First-principles data

HgTlSi7As (space group P3m1) by r2SCAN+rVV10 -> modulus of elasticity in shear 24.1 GPa, elastic modulus 60.6 GPa
BiYTe$_3$ (space group R3m) by optB86b-vdW -> volumetric mass density 6.64 g cm⁻³, signed distance to the hull of all other phases (positive above) 18 meV atom⁻¹; vs lab value: BiYTe3 (Bi2Te2S type, R-3m): density 6.78 g/cm³ (directly measured density)
VScB$_4$ (space group Cmmm) by DFT-PBE -> volume per atom 9.2 Å³ per atom
RhCa$_3$O$_6$ (space group R$\bar{3}$c) by DFT-r2SCAN -> heat of formation -2.22 eV per atom
CoCa$_2$H$_5$ (space group I4mm) by DFT-HSE06 -> calculated energy band gap 1.24 eV
epsilon-NbN (space group P63/mmc) by DFT-r2SCAN -> heat of formation -1.33 eV per atom; vs lab value: NbN (phase not stated): formation enthalpy -235.9 kJ/mol (298 K)
FeV$_2$B$_6$ (space group R$\bar{3}$m) by DFT-PBE -> volumetric mass density 5.27 g cm⁻³, signed distance to the hull of all other phases (positive above) 38 meV atom⁻¹, cohesive energy of the solid 6.47 eV per atom, DOS at E$_F$ 0.39 per eV per atom
FeMnSr$_3$O$_7$ (space group I4mm) by DFT-r2SCAN -> volume per atom 12.2 Å³ per atom
FeRbBr$_3$ (space group Amm2) by DFT-PBE -> highest magnetic moment on any atom 3.42 μ_B, magnetisation μ$_{0M}$ 0.00 T, energetic preference for ferromagnetism over the lowest-lying alternative ordering -15 meV per magnetic atom; vs lab value: FeRbBr3 (P63cm): ordered moment 2.2 μB (powder, for Fe, 1.7 K, triangular model, all Fe moments equal; collinear model fits equally well, neutron diffraction)
MoYC$_2$ (space group Pnma) by DFT-PBE -> volumetric mass density 6.65 g cm⁻³, signed distance to the hull of all other phases (positive above) 55 meV atom⁻¹, cohesive energy of the solid 6.83 eV per atom, DOS at E$_F$ 0.38 per eV per atom
NaCu2F6 (space group Imma) by a test of r2SCAN's magnetic order (no splitting calculated) -> HSE06 mean altermagnetic band splitting 0.000 eV
BaLa2Se4 (space group I-42d) by DFT-r2SCAN -> volumetric mass density 6.02 g cm⁻³, signed distance to the hull of all other phases (positive above) 14 meV atom⁻¹, cohesive energy of the solid 5.22 eV per atom